Computed values

[DFT (PBEsol)] MgO₇Zn₆ (C2/m, #12): formation energy = -1.59 eV/atom
[DFT (PBEsol)] BiGa₂N₃ (Imm2, #44): formation energy = -0.01 eV/atom
[DFT (PBE)] Ba₃HfO₉Ti₂ (Cm, #8) (remark: doubtful: it includes the strain energy of another functional's geometry): formation energy = -3.19 eV/atom
[DFT (r2SCAN)] B2NP (R3m) (remark: doubtful: it includes the strain energy of another functional's geometry): formation energy = -0.34 eV/atom